Computed values

crystal; case; theory; solute-to-nearest-Si distance for the As solute [Å]; solute-to-nearest-Mo distance for the As solute [Å]; net Bader charge of the As solute [e]; arsenic solute atomic volume from Voronoi analysis [Å3]
As replacing Si at the (112)[1-10] STGB in C11b MoSi2; lowest-energy site, one solute atom per 0.82 nm²; r2SCAN meta-GGA; 2.37; 2.45; -0.69; 16.9